We ran r2SCAN+rVV10 on initially bare TiN(100), after adsorbing 1.4 Cl per nm² (0.71 nm² cell) (remark: from a provisional projection) and found that its mean ICOHP of the intact back bonds to N before the modification (surface Ti bonded to 1 Cl of the added atoms) is -3.52 eV and its mean ICOHP of the intact back bonds to N after the modification (surface Ti bonded to 1 Cl of the added atoms) is -3.08 eV.